Calculations on W₂NiB₂ [Immm] (r2SCAN-relaxed structure, a < b < c) with r2SCAN+SOC + Boltzmann transport with a constant mean free path (remark: not checked against measurements) yield a transverse Lorentz-force magnetoresistance Δρ/ρ (mean over three axes, B × MFP = 100 T nm) of 2.6 %, a transverse Lorentz-force magnetoresistance Δρ/ρ (mean over three axes, B × MFP = 1000 T nm) of 100 %, an orbital Δρ/ρ (B ∥ I, three-axis average, Bℓ = 100 T nm) of 0.90 % and an orbital Δρ/ρ (B ∥ I, three-axis average, Bℓ = 1000 T nm) of 21 %.
With PBEsol on HSE06 geometries, we obtain for Hᵢ-N_O in c-diindium trioxide (charge +1, spin 1/2, about C1 symmetry, nucleus: In with 5 O at 2.15 to 2.23 Å and 1 N at 2.19 Å, 2.19 Å from the atom with the most spin) (remark: this charge is never the stable one) a net spin within the atom's Voronoi cell of -0.005 electrons.